Compound  Symmetry  Theory  Result
SrNbWTe5  P-1  DFT-r2SCAN  density ρ 6.87 g cm⁻³; decomposition energy (negative if stable) 69 meV per atom; energy of cohesion 4.13 eV/atom; density of states at the Fermi level 0.41 per eV per atom
CdIn4C4H10F12  R3m  DFT-r2SCAN  density ρ 3.86 g cm⁻³; decomposition energy (negative if stable) 76 meV per atom; energy of cohesion 3.90 eV/atom
Cu3Fe8AlO16  P-4m2  r2SCAN+U  density ρ 5.12 g cm⁻³; decomposition energy (negative if stable) 95 meV per atom
Nb8C  P4/mmm  DFT-r2SCAN  density ρ 8.32 g cm⁻³; decomposition energy (negative if stable) 67 meV per atom; energy of cohesion 6.69 eV/atom; density of states at the Fermi level 0.95 per eV per atom
TaNbOs6  P-6m2  DFT-r2SCAN  density ρ 19.72 g cm⁻³; decomposition energy (negative if stable) 71 meV per atom; energy of cohesion 7.92 eV/atom; density of states at the Fermi level 1.21 per eV per atom
Ba2PdMoTe4  P1  DFT-r2SCAN  density ρ 5.91 g cm⁻³; decomposition energy (negative if stable) 83 meV per atom; energy of cohesion 4.01 eV/atom; density of states at the Fermi level 0.16 per eV per atom
Co4Ni  P63/mmc  DFT-r2SCAN  density ρ 9.21 g cm⁻³; decomposition energy (negative if stable) 11 meV per atom; energy of cohesion 4.72 eV/atom; density of states at the Fermi level 0.79 per eV per atom
NaFe4In5Mo6O32  P1  r2SCAN+U  density ρ 5.70 g cm⁻³; decomposition energy (negative if stable) 32 meV per atom
BaCu4N2  C2/m  DFT-r2SCAN  density ρ 6.94 g cm⁻³; decomposition energy (negative if stable) 110 meV per atom; energy of cohesion 4.07 eV/atom; density of states at the Fermi level 0.28 per eV per atom
HgAlSiSb3  C2221  r2SCAN+rVV10  density ρ 5.83 g cm⁻³; decomposition energy (negative if stable) 97 meV per atom; energy of cohesion 2.93 eV/atom
SrFeO(BO3)  Pnma  r2SCAN+U  density ρ 4.42 g cm⁻³; decomposition energy (negative if stable) 38 meV per atom
GeSb2Po2Se2  R-3m  r2SCAN+D4  density ρ 7.19 g cm⁻³; decomposition energy (negative if stable) 33 meV per atom; density of states at the Fermi level 0.00 per eV per atom
PtSnCO6  P21  r2SCAN+rVV10  density ρ 6.52 g cm⁻³; decomposition energy (negative if stable) 53 meV per atom; energy of cohesion 5.10 eV/atom
DyCrTeO6  P-31c  r2SCAN+U  density ρ 6.60 g cm⁻³; decomposition energy (negative if stable) -11 meV per atom
FeAgAl2  P4/mmm  DFT-r2SCAN  density ρ 6.46 g cm⁻³; decomposition energy (negative if stable) 41 meV per atom; energy of cohesion 3.83 eV/atom; density of states at the Fermi level 0.30 per eV per atom
CoNbF6  R-3  r2SCAN+U+rVV10  density ρ 4.24 g cm⁻³; decomposition energy (negative if stable) 46 meV per atom
Sr3VSb3  P-1  DFT-r2SCAN  density ρ 4.88 g cm⁻³; decomposition energy (negative if stable) 71 meV per atom; energy of cohesion 3.49 eV/atom; density of states at the Fermi level 0.15 per eV per atom
EuNi3N3  P6/mmm  DFT-r2SCAN  density ρ 7.29 g cm⁻³; decomposition energy (negative if stable) 559 meV per atom; energy of cohesion 4.15 eV/atom; density of states at the Fermi level 0.84 per eV per atom
HfTaMoSe6  P312  r2SCAN+rVV10  density ρ 7.38 g cm⁻³; decomposition energy (negative if stable) 27 meV per atom; energy of cohesion 5.19 eV/atom; density of states at the Fermi level 0.16 per eV per atom
YSnVS5  P21  r2SCAN+rVV10  density ρ 3.94 g cm⁻³; decomposition energy (negative if stable) 94 meV per atom; energy of cohesion 4.77 eV/atom
Sr3PtTe4  C2/m  r2SCAN+rVV10  density ρ 5.95 g cm⁻³; decomposition energy (negative if stable) 38 meV per atom; energy of cohesion 4.33 eV/atom; density of states at the Fermi level 0.14 per eV per atom
Be2TeSe  Pna21  r2SCAN+rVV10  density ρ 4.75 g cm⁻³; decomposition energy (negative if stable) 32 meV per atom; energy of cohesion 3.92 eV/atom
InTi3N5  P2/m  DFT-r2SCAN  density ρ 4.22 g cm⁻³; decomposition energy (negative if stable) 81 meV per atom; energy of cohesion 5.76 eV/atom; density of states at the Fermi level 0.29 per eV per atom
AgScMoO5  Cmce  r2SCAN+rVV10  density ρ 4.07 g cm⁻³; decomposition energy (negative if stable) 36 meV per atom; energy of cohesion 5.76 eV/atom